Calculated properties

Calculations on Ba migration by the vacancy mechanism in Ruddlesden-Popper Ba2SnO4 (I4/mmm) (charge: 2, path: the easiest) with r2SCAN on a learned potential's paths yield an activation energy for migration of 1.79 eV.
Calculations on zinc-vacancy-assisted migration of zinc-site lithium in wurtzite ZnO (q = -3) with r2SCAN (remark: The guest and the vacancy have formal charges of one sign, so they may repel, and be kept together only by the definition; this method missed its lab check) yield a hopping barrier within the (0 0 1) plane of 1.05 eV.
With HSE06, we obtain for P_i diffusion in rutile SnO2 (q = +3) (remark: At the lowest form or the saddle a carrier is only weakly bound, and spreads over much of the supercell; this method missed its lab check) a barrier height for migration in the [0 0 1] direction of 1.85 eV.
With HSE06, we obtain for B_i diffusion in α-quartz SiO2 (q = -1) (remark: The r2SCAN search in the smaller supercell gave a path whose top lies 0.4 eV above this path's highest saddle in that same cell; this method missed its lab check) a three-dimensional diffusion barrier of 2.54 eV.
Calculations on Al migration by the interstitial mechanism in SiC (4H, charge +3) with RPA+ on HSE06's orbitals (remark: this method missed its lab check) yield a hopping barrier within the (0 0 1) plane of 2.49 eV.
Calculations on Fe migration by the interstitial mechanism in C (diamond-cubic, charge +1, unpaired electrons: 1) with RPA+ on HSE06's orbitals yield a three-dimensional diffusion barrier of 1.24 eV.
With r2SCAN, we obtain for Ru_i diffusion in monoclinic ZrO2 (q = +1, unpaired electrons: 1) (remark: this method missed its lab check) a hopping barrier within the (1 0 0) plane of 2.95 eV.
With r2SCAN on a learned potential's paths, we obtain for Li_i diffusion in B32 LiGa (path: the easiest) an activation energy for migration of 0.02 eV.
Calculations on Cr_i diffusion in zinc-blende GaSb (q = +1, unpaired electrons: 5) with RPA+ on HSE06's orbitals yield a three-dimensional diffusion barrier of 0.38 eV.
Calculations on Na migration by the interstitial mechanism in BN (zinc-blende, charge +1) with HSE06 (remark: this method missed its lab check) yield a three-dimensional diffusion barrier of 1.82 eV.
With HSE06, we obtain for B migration by the interstitial mechanism in HfO2 (polar orthorhombic, charge -1) (remark: this method missed its lab check) a barrier height for migration in the [1 0 0] direction of 1.35 eV.
Calculations on Pd_i diffusion in β-Ga2O3 (No. 12) (q = +2) with HSE06 yield a ΔE_m ([0 1 0] direction) of 1.14 eV.
Calculations on H_i diffusion in ordered ferroelectric HfZrO4 (q = -1) with HSE06 (remark: this method missed its lab check) yield a barrier height for migration in the [0 0 1] direction of 0.81 eV.
Calculations on Fe_i diffusion in bixbyite In2O3 (No. 206) (q = +2, unpaired electrons: 4) with r2SCAN yield a three-dimensional migration energy of 0.70 eV.
With r2SCAN, we obtain for B migration by the interstitial mechanism in GaN (wurtzite, charge +1) (remark: this method missed its lab check) a hopping barrier within the (0 0 1) plane of 1.42 eV.
Calculations on N migration by the vacancy mechanism in MgO (Fm-3m) (rock-salt, on O's site, paired with a vacancy of O, charge +1) with HSE06 yield a three-dimensional migration energy of 2.46 eV and a max. E_TS over solute jumps of 2.46 eV.
Calculations on Ge migration by the interstitial mechanism in GaAs (F-43m) (zinc-blende, charge +2) with r2SCAN yield a three-dimensional migration energy of 1.35 eV.
With CCSD(T) embedded in RPA+, we obtain for Fe_i diffusion in zircon-type ZrSiO4 (q = 0, unpaired electrons: 2) (remark: The program warned of embedding_open_shell_cut and embedding_orbital_count_uncertain; this method missed its lab check) a barrier height for migration in the [0 0 1] direction of 0.39 eV.
Calculations on F_i diffusion in wurtzite BeO (No. 186) (q = -1) with HSE06 yield a barrier to migration along the (0 0 1) plane of 0.47 eV.
Calculations on C_i diffusion in zinc-blende BAs (q = 0, unpaired electrons: 2) with RPA+ on r2SCAN's orbitals (remark: If the spin changes on the way, to 0 unpaired electrons, the barrier in r2SCAN could be as low as 0.84 eV; If the spin changes on the way, to 0 unpaired electrons, the barrier in HSE06 could be as low as 0.78 eV; this method missed its lab check) yield a three-dimensional diffusion barrier of 0.99 eV.
Calculations on germanium-vacancy-assisted migration of germanium-site aluminum in rutile GeO2 (No. 136) (q = -5) with r2SCAN (remark: The guest and the vacancy have formal charges of one sign, so they may repel, and be kept together only by the definition) yield a ΔE_m ([1 -1 0] direction) of 2.67 eV, a max. E_TS over solute jumps of 2.08 eV and a three-dimensional diffusion barrier (upper limit) of 2.98 eV.
Calculations on Zn_i diffusion in CdZn7Se8 (No. 216) (ion charge: 2, path: the easiest) with HSE06 on a learned potential's paths yield an activation energy for migration of 0.75 eV.
With HSE06, we obtain for Pd_i diffusion in zircon-type HfSiO4 (No. 141) (q = 0) a ΔE_m ([0 0 1] direction) of 0.05 eV.
Calculations on W migration by the interstitial mechanism in InGaAs2 (P-4m2) (ordered zinc-blende, charge +2, unpaired electrons: 2) with HSE06 (remark: The search reached its limit of time before it had tried every likely hop, so a lower path is likelier than usual; If the spin changes on the way, to 4 unpaired electrons, the barrier in HSE06 could be as low as 0.90 eV) yield a barrier to migration along the (0 0 1) plane of 1.05 eV.